Computed values

r²SCAN + T-matrix and Boltzmann transport run on elemental silicon-I, Er_Si, Er relaxes away from the ideal site, net defect charge +1, phonon scattering by carriers not included (remark: this method missed its lab check on dopants that give free carriers; rough, as its electronic state depends on the k-points; sensitive to a small gap between the defect's levels) finished: critical defect concentration for a 10% drop in κ_L at 300 K = 1e+18 per cm³, critical defect concentration for a 50% drop in κ_L at 300 K = 2.5e+19 per cm³
r²SCAN + T-matrix and Boltzmann transport run on 3C-carborundum, F_i, defects of charge +1, ignoring scattering from mobile carriers (remark: this method missed its lab check on dopants that give free carriers; the defect's scattering is probably a little low; may not be converged in the phonon mesh; rough, as an atom is too loosely held to be harmonic) finished: critical defect concentration for a 10% drop in κ_L at 300 K = 1e+19 per cm³, critical defect concentration for a 50% drop in κ_L at 300 K = 2e+20 per cm³
PBEsol (partly with r²SCAN force constants) + T-matrix and Boltzmann transport run on wurtzite gallium mononitride, Mn_Ga, charge state -1, 5 unpaired electrons, free-carrier scattering neglected, directionally averaged (remark: the same calculation in r2SCAN missed its lab check on dopants that give free carriers; the defect's scattering is probably a little low; leaves out scattering by the defect's spin or reorientation) finished: critical defect concentration for a 10% drop in κ_L at 300 K = 2.1e+19 per cm³, critical defect concentration for a 50% drop in κ_L at 300 K = 3.1e+20 per cm³
PBEsol (partly with r²SCAN force constants) + T-matrix and Boltzmann transport run on 2H-aluminium nitride, Ta_i, charge state +5, free-carrier scattering neglected, directionally averaged (remark: the same calculation in r2SCAN missed its lab check on dopants that give free carriers; the defect's scattering is probably a little low) finished: critical defect concentration for a 10% drop in κ_L at 300 K = 1.3e+18 per cm³, critical defect concentration for a 50% drop in κ_L at 300 K = 1.8e+19 per cm³
r²SCAN + T-matrix and Boltzmann transport run on α-aluminium oxide, P_O, charge state +5, off-site P (interstitial–vacancy-like), free-carrier scattering neglected, directionally averaged (remark: this method missed its lab check on dopants that give free carriers; the defect's scattering is probably a little low) finished: critical defect concentration for a 10% drop in κ_L at 300 K = 1.2e+19 per cm³, critical defect concentration for a 50% drop in κ_L at 300 K = 1.8e+20 per cm³
HSE06 (partly with r²SCAN force constants) + T-matrix and Boltzmann transport run on zinc blende Ge0.5Si0.5, Zn_i, ordered cell, neutral defect (remark: the same calculation in r2SCAN missed its lab check; from a small supercell, whose images affect the defect strongly; the real, disordered material conducts heat much less well) finished: critical defect concentration for a 10% drop in κ_L at 300 K = 2.5e+18 per cm³, critical defect concentration for a 50% drop in κ_L at 300 K = 4.9e+19 per cm³
HSE06 (partly with r²SCAN force constants) + T-matrix and Boltzmann transport run on cubic diamond (carbon), substitutional vanadium impurity, defect charge -1, spin moment 2 μ_B, phonon-electron scattering not included (remark: the same calculation in r2SCAN missed its lab check on dopants that give free carriers; leaves out scattering by the defect's spin or reorientation; from a small supercell, whose images affect the defect strongly) finished: critical defect concentration for a 10% drop in κ_L at 300 K = 1.3e+18 per cm³, critical defect concentration for a 50% drop in κ_L at 300 K = 1.9e+19 per cm³
r²SCAN + T-matrix and Boltzmann transport run on zinc blende gallium monoarsenide (F-43m), Zn_i, defects of charge +2, ignoring scattering from mobile carriers (remark: this method missed its lab check on dopants that give free carriers; the defect's scattering is probably a little low) finished: critical defect concentration for a 10% drop in κ_L at 300 K = 9.1e+18 per cm³, critical defect concentration for a 50% drop in κ_L at 300 K = 1.5e+20 per cm³
r²SCAN + T-matrix and Boltzmann transport run on β-Ga2O3 (C2/m), As on Ga's site, octahedral Ga site, charge +2, no free-carrier scattering, averaged over directions (remark: this method missed its lab check on dopants that give free carriers; the defect's scattering is probably a little low) finished: critical defect concentration for a 10% drop in κ_L at 300 K = 1.3e+20 per cm³
PBEsol (partly with r²SCAN force constants) + T-matrix and Boltzmann transport run on zinc-blende BP (F-43m), C on B's site, neutral, 1 unpaired electron (remark: the same calculation in r2SCAN missed its lab check; leaves out scattering by the defect's spin or reorientation; from a small supercell, whose images affect the defect strongly; sensitive to a small gap between the defect's levels) finished: critical defect concentration for a 10% drop in κ_L at 300 K = 8.4e+19 per cm³
PBEsol (partly with r²SCAN force constants) + T-matrix and Boltzmann transport run on baddeleyite (zirconium oxide), H_i, charge state +1, free-carrier scattering neglected, directionally averaged (remark: the same calculation in r2SCAN missed its lab check on dopants that give free carriers; the defect's scattering is probably a little low; the host's anharmonic force constants fit less well than usual) finished: critical defect concentration for a 10% drop in κ_L at 300 K = 3.1e+20 per cm³
HSE06 (partly with r²SCAN force constants) + T-matrix and Boltzmann transport run on ZnInGaO4 (R3m), Fe on In's site, ordered model, charge +2, 3 unpaired electrons, no free-carrier scattering, averaged over directions (remark: the same calculation in r2SCAN missed its lab check on dopants that give free carriers; the defect's scattering is probably a little low; leaves out scattering by the defect's spin or reorientation; the change in the bonds probably reaches beyond the atoms calculated; the real, disordered material conducts heat much less well) finished: critical defect concentration for a 10% drop in κ_L at 300 K = 4.3e+19 per cm³, critical defect concentration for a 50% drop in κ_L at 300 K = 8.3e+20 per cm³
PBEsol (partly with r²SCAN force constants) + T-matrix and Boltzmann transport run on monoclinic hafnium dioxide (P21/c), Hf vacancy, charge state -4, free-carrier scattering neglected, directionally averaged (remark: the same calculation in r2SCAN missed its lab check on dopants that give free carriers; the defect's scattering is probably a little low; the change in the bonds probably reaches beyond the atoms calculated; the host's anharmonic force constants fit less well than usual; a lower structure may have been missed; this charge state may not be the stable one) finished: critical defect concentration for a 10% drop in κ_L at 300 K = 1.4e+19 per cm³, critical defect concentration for a 50% drop in κ_L at 300 K = 2e+20 per cm³
r²SCAN + T-matrix and Boltzmann transport run on zinc blende aluminum monophosphide (F-43m), W_Al, defect charge +1, spin moment 2 μ_B, phonon-electron scattering not included (remark: this method missed its lab check on dopants that give free carriers; the defect's scattering is probably a little low; leaves out scattering by the defect's spin or reorientation) finished: critical defect concentration for a 10% drop in κ_L at 300 K = 1.6e+18 per cm³, critical defect concentration for a 50% drop in κ_L at 300 K = 4.2e+19 per cm³
r²SCAN + T-matrix and Boltzmann transport run on magnesium monoxide (Fm-3m), Gd_Mg, defects of charge +1, ignoring scattering from mobile carriers (remark: this method missed its lab check on dopants that give free carriers; the defect's scattering is probably a little low) finished: critical defect concentration for a 10% drop in κ_L at 300 K = 1.6e+19 per cm³, critical defect concentration for a 50% drop in κ_L at 300 K = 2.4e+20 per cm³
HSE06 (partly with r²SCAN force constants) + T-matrix and Boltzmann transport run on rutile SnO2 (P42/mnm), Nb on Sn's site, charge +1, no free-carrier scattering, averaged over directions (remark: the same calculation in r2SCAN missed its lab check on dopants that give free carriers; the defect's scattering is probably a little low; the change in the bonds probably reaches beyond the atoms calculated) finished: critical defect concentration for a 10% drop in κ_L at 300 K = 6.8e+19 per cm³
r²SCAN + T-matrix and Boltzmann transport run on diamond-cubic Ge (Fd-3m), interstitial As, charge -1, no free-carrier scattering (remark: this method missed its lab check on dopants that give free carriers; rough, as an atom is too loosely held to be harmonic) finished: critical defect concentration for a 10% drop in κ_L at 300 K = 4.6e+18 per cm³, critical defect concentration for a 50% drop in κ_L at 300 K = 8.3e+19 per cm³
HSE06 (partly with r²SCAN force constants) + T-matrix and Boltzmann transport run on zinc blende indium monophosphide, Se_P, defects of charge +1, ignoring scattering from mobile carriers (remark: the same calculation in r2SCAN missed its lab check on dopants that give free carriers; the defect's scattering is probably a little low) finished: critical defect concentration for a 10% drop in κ_L at 300 K = 6.7e+18 per cm³, critical defect concentration for a 50% drop in κ_L at 300 K = 1.2e+20 per cm³
PBEsol (partly with r²SCAN force constants) + T-matrix and Boltzmann transport run on BN (F-43m), interstitial P, charge +3, no free-carrier scattering (remark: the same calculation in r2SCAN missed its lab check on dopants that give free carriers; the defect's scattering is probably a little low; from a small supercell, whose images affect the defect strongly) finished: critical defect concentration for a 10% drop in κ_L at 300 K = 2.8e+18 per cm³, critical defect concentration for a 50% drop in κ_L at 300 K = 4.1e+19 per cm³